ordered Ge0.25Si0.75 (space group P-4m2), copper substituting for silicon, an ordered alloy, on the 2g site with 2 Si + 2 Ge neighbours at a mean 2.38 Å, with the pure elements as reservoirs; rev-vdW-DF2 with HSE06 band edges (remark: not checked against measurements); defect formation energy at mid-gap 1.91 eV; favored charge state for the Fermi level at the gap center -1 e
gas-phase ion-pair formation e⁻ + InH2Me → InH2⁺ + CH3⁻ + e⁻; B2GP-PLYP-D3(BJ)//ωB97X-D3(BJ) (remark: not checked against measurements); thermodynamic threshold energy at 0 K 9.37 eV
wurtzite AlN (space group P6_3mc), carbon-hydrogen pair (C_{N}–H_{i}), charge -1, spin 1/2, about Cs symmetry, nucleus: Al with 4 N at 1.90 to 1.93 Å and 1 H at 2.10 Å, 2.1 Å from the atom with the most spin, mean of 2 alike; PBEsol on HSE06 geometries (remark: this charge is never the stable one; the isotropic part lacks core polarization); ²⁷Al Fermi contact coupling A_iso -3.03 MHz; axial hyperfine coupling constant b of ²⁷Al with A∥ = a + 2b 3.55 MHz
non-crystalline Ga-Zn oxide of metal composition Ga:Zn = 2:1, Zn atom (with a share of the trapped electrons; neighbours O at 1.94, 1.97 and 1.99 Å; nearest metal Ga at 2.49 Å; 2.74 Å from the defect) at interstitial H (charge -1; as a hydroxyl; nearest metals Ga at 2.5 Å, Ga at 2.5 Å, Zn at 2.6 Å, Zn at 2.7 Å and Ga at 3.1 Å); r2SCAN (remark: not checked against measurements; a learned potential made the glass; metals trap two of the electrons, and in HSE06 such forms are almost never as stable as charge +1; includes a lasting rearrangement of the glass; without the cell's charged background, about 0.2 eV higher per unit of positive charge; with the core hole its sign may differ); initial-state chemical shift of the Zn 1s binding energy from its mean in the defect-free film 0.96 eV; change in the atom's initial-state Zn 1s binding energy on introducing the defect 1.45 eV
amorphous SiO2 with 4.1 F per nm², etch step (*O)SiF3 + HF(g) + NH3(g) → *OH + NH3(g) + SiF4(g) (HF breaking the last Si-O back bond, with NH3 as the proton's relay; once the site has reacted with 1 HF), at the Si that starts bonded to F at 1.56, F at 1.57, F at 1.57 and O at 1.61 Å, whose 1.61 Å bond breaks, 1.45 nm² cell; r²SCAN+rVV10 (remark: one patch of a glass that a learned potential made; one site of one small amorphous model; the saddle covers only a later part of the step; the surface is metastable, as it has a lower form; charges from the smooth valence density); atoms-in-molecules charge on the reacting oxygen atom in the transition structure -1.50 e; atoms-in-molecules charge on the reacting silicon atom in the transition structure 3.29 e; atoms-in-molecules charge on the reacting fluorine atom in the transition structure -0.84 e; atoms-in-molecules charge on the reacting nitrogen atom in the transition structure -1.31 e
gaseous Fe(CO)3(PH3), name: tricarbonyl(phosphine)iron; PBE0-D3(BJ)//ωB97X-D3(BJ) (remark: not checked against measurements; the double hybrid and the other functionals disagree; a ground state's spin is unsure); adiabatic electron affinity (EA_a) 1.57 eV
a-In–Ga–Zn–O with cation ratio In:Ga:Zn = 4:1:1, O atom (bonded to 4 In; 2.88 Å from the defect) at interstitial H (charge -1; as H on metal; nearest metals In at 1.9 Å, In at 2.1 Å, In at 2.9 Å, In at 3.0 Å and Zn at 3.4 Å); LAK on r²SCAN geometries (remark: such values missed their lab check; a learned potential made the glass; usually not the lowest form at this charge); ¹⁷O C_Q -2.27 MHz
gaseous SeH(OtBu)⁻, doublet, anion of: (tert-butoxo)hydridoselenium; ωB97X-D3(BJ); ZPE 3.552 eV
reaction 2 CuAl2(s) + Al(CH3)2Cl(g) → 2/3 Al4C3(s) + 1/3 AlCl3(s) + 2 CuAl(s) + 3 H2(g); RPBE//rev-vdW-DF2 (remark: this method missed its lab check, putting depositions too far uphill); reaction energy without zero-point or thermal corrections 1.03 eV; ΔrG at 200 °C, pi = 1 bar for every gas 0.04 eV; ΔrG at 300 °C, pi = 1 bar for every gas -0.05 eV; ΔrG at 400 °C, pi = 1 bar for every gas -0.16 eV
reaction AlH3* + CuI* → AlH3I* + Cu* on Cu(111); RPBE//rev-vdW-DF2 (remark: close to its periodic image, so may depend on the cell's size; the barrier may be too low, as DFT didn't follow the whole path; a lower minimum lies just before the saddle; no saddle was found on the path); ΔE_max of the proposed path vs. separately adsorbed reactants 0.35 eV
H atom transfer from adsorbed CH3C(CH)N to the Si-terminated CoSi2(111) surface, leaving CH2C(CH)N*; r²SCAN+rVV10//rev-vdW-DF2 (remark: not checked against measurements); reaction energy for separately adsorbed reactants and products 0.30 eV
extra Ca atom in hydrogenated amorphous silicon carbide (SiC:H) with 42% H, Fermi level at mid-gap; PBEsol on r²SCAN geometries (remark: not checked against measurements; the glass is a bond-switching model; no lower charge was tried); most stable charge state 0.00 e
glassy InGaZnO4, Ga atom (with a share of the trapped electrons; neighbours O at 1.89, 1.90 and 1.99 Å; nearest metal Zn at 2.58 Å; 1.32 Å from the defect) at an O vacancy (charge 0; the missing O was bonded to 2 Ga and 1 Zn; nearest metals Ga at 1.3 Å, Zn at 1.9 Å, Ga at 2.5 Å, Ga at 3.1 Å and Zn at 3.4 Å); r2SCAN (remark: a learned potential made the glass); increase in s-electron count within the atomic sphere relative to the same atom without the defect 0.13
gaseous Zr(O)H⁻, singlet, anion of: hydridooxozirconium; ωB97X-D3(BJ); ZPE 0.179 eV
the gas-phase dissociative ionization e⁻ + RuF3(NH2) → RuF3⁺ + NH2 + 2 e⁻; r²SCAN-D4//ωB97X-D3(BJ) (remark: not checked against measurements; a ground state's spin is unsure); thermodynamic threshold energy at 0 K 13.08 eV
perovskite SrTiO3 with 1 Ba for Sr in 4 formula units, (110) film clamped to the lattice of SrRuO3, space group Pm, pseudocubic axes a ≤ b; r²SCAN+rVV10 (remark: not checked against measurements; functionals give different space groups; for one orientation of the dopants; omits the quantum motion that keeps real SrTiO3 non-polar; includes local shifts around the defects); average a-axis polar displacement of titanium atoms 0.063 angstrom; average polar displacement of Ti along b 0.063 angstrom; mean Ti polar displacement ⟨uc⟩ 0.026 angstrom
an extra Ru atom in amorphous SiOₓ with x = 1.5, charge +2, Fermi level at mid-gap, mean over cells' lowest sites; HSE06 on r²SCAN geometries (remark: not checked against measurements; the glass is a bond-switching model; the glass settled further in some cells); solution energy (atomic Ru reference) -1.05 eV
HF-assisted H2O2 oxidation of the Si-Si bond of the Si model cluster Si(SiH3)F2-SiH3 in aqueous solution, 3 further explicit waters, etchant at 1 mol/L, its parts already together, multistep oxidation; LC-ωPBE-D3(BJ)/SMD//B3LYP-D4 (remark: this method missed its lab check; in ωB97M-V/SMD it lies below a neighboring minimum, so is no barrier from that side); Gibbs free energy of the first transition state (Si-O bond formation and H transfer) relative to the separated reactants at 25 °C 36.1 kJ mol⁻¹
CuAu-I Ga0.5Al0.5As, copper substituting for gallium, an ordered alloy; r2SCAN; copper Bader net charge at a total defect charge of -1 0.28 e; copper Bader net charge at a total defect charge of -2 0.22 e
elementary step NH2* + * → NH* + H* on tetragonal WSi2(112) with Si termination; r²SCAN+rVV10//rev-vdW-DF2 (remark: the same calculation in rev-vdW-DF2 missed its lab check; the surface itself rearranges); reaction barrier measured from the adsorbed reactant 1.73 eV
α-Al2O3 (space group R-3c), germanium substituting for aluminum, charge +1, no free-carrier scattering, 1e20 defects/cm³, 300 K, relaxation-time approximation; r²SCAN + T-matrix and Boltzmann transport (remark: this method missed its lab check on dopants that give free carriers; the defect's scattering is probably a little low); phonon frequency at 50% cumulative lattice thermal conductivity 4.5 THz; MFP below which phonons contribute 50% of the lattice thermal conductivity 51 nm
electron-induced breakup of a free CF3CH2CHF2 molecule into structurally rearranged CHF2CHCF3⁺, a neutral hydrogen atom and 2 outgoing electrons, parent molecule: 1,1,1,3,3-pentafluoropropane; PBE0-D3(BJ)//ωB97X-D3(BJ); thermodynamic threshold energy at 0 K 13.37 eV
(2×1)-O/Mo(110) with 1/2 ML of O at 3-fold sites, reaction ZnEt2 → ZnEt* + Et* (dissociative adsorption), 1.12 nm² cell; r²SCAN+rVV10; zero-point vibrational contribution to the activation energy out of the adsorbed precursor state -0.01 eV; zero-point energy correction to the transition-state energy relative to the separated reactants -0.03 eV; zero-point energy correction to the adsorption energy before reaction -0.02 eV; zero-point energy correction to the reaction energy from the separated reactants to the product 0.02 eV
the reaction CH2CHCH2* → CH2CHCH* + H* on Al/Ni-terminated NiAl(110); RPBE//rev-vdW-DF2; reaction barrier measured from the adsorbed reactant 1.09 eV